DFT results

DFT-r2SCAN predicts that the (0 1 0) face of LaAsS [No. 62] (film 3.9 angstroms in thickness) has a surface energy γ of 0.67 J/m2. MACE-MPA-0+D3(BJ) (machine-learned potential) gives the (0 1 0) face of Mg2Zn3S4Se [No. 44] (film 7.8 angstroms in thickness) a surface energy γ of 0.66 J/m2. DFT-r2SCAN gives the (100) surface of Mo2RuNi [I4/mmm] (7.6 Å film) a surface energy γ of 3.04 J/m2. DFT-r2SCAN predicts that the (11-20) face of PdCo2NiGe2 [No. 156] (film 8.0 angstroms in thickness) (remark: doubtful: it includes the strain energy of another functional's geometry) has a surface energy γ of 1.33 J/m2. r2SCAN+SOC predicts that the (11-20) face of Ti3TaC2N2 [No. 166] (film 4.6 angstroms in thickness) (remark: doubtful: it includes the strain energy of another functional's geometry) has a surface energy γ of 3.47 J/m2. rMS-RPBEl gives the (110) surface of Hf4ZrRh [P4/mmm] (4.5 Å film) (remark: doubtful: it includes the strain energy of another functional's geometry) a surface energy γ of 1.55 J/m2. r2SCAN+rVV10 gives the (1 0 0) face of KAgF3 [No. 62] (film 12.3 angstroms in thickness) a surface energy γ of 0.41 J/m2. PET-OMat-S (machine-learned potential) gives the (11-20) face of HgGeS [No. 156] (film 5.3 angstroms in thickness) a surface energy γ of 0.22 J/m2. rev-vdW-DF2 predicts that the (11-20) surface of GaB3N3P [P3m1] (7.2 Å film) (remark: doubtful: it includes the strain energy of another functional's geometry) has a surface energy γ of 0.21 J/m2. r2SCAN+rVV10 gives the (1 1 0) face of TiMnIrSn [No. 216] (film 8.7 angstroms in thickness) (remark: doubtful: it includes the strain energy of another functional's geometry) a surface energy γ of 1.34 J/m2. BLYP predicts that the (11-20) face of FeCo2Ni [No. 160] (film 7.4 angstroms in thickness) (remark: doubtful: it includes the strain energy of another functional's geometry) has a surface energy γ of 2.03 J/m2. DFT-r2SCAN predicts that the (1 0 0) face of Mg5STe4 [No. 119] (film 6.7 angstroms in thickness) (remark: doubtful: the cells may differ in a second way, such as a distortion that only some of them made, so their differences needn't come from the stated change) has a surface energy γ of 0.43 J/m2. PET-MAD-S 1.6 (machine-learned potential) predicts that the (0 1 0) face of LiSbS [No. 11] (film 6.5 angstroms in thickness) (remark: doubtful: the cells may differ in a second way, such as a distortion that only some of them made, so their differences needn't come from the stated change) has a surface energy γ of 0.50 J/m2. DFT-PBEsol predicts that the (10-10) surface of Mg2IrAl3 [P63/mmc] (9.1 Å film) has a surface energy γ of 1.04 J/m2. MACE-MPA-0 (machine-learned potential) predicts that the (100) surface of NbCo3 [Pmmn] (8.2 Å film) has a surface energy γ of 2.12 J/m2. PET-OMat-S (machine-learned potential) gives the (1 0 0) face of Ni7GaAs2 [No. 139] (film 7.2 angstroms in thickness) (remark: doubtful: the cells may differ in a second way, such as a distortion that only some of them made, so their differences needn't come from the stated change) a surface energy γ of 1.32 J/m2.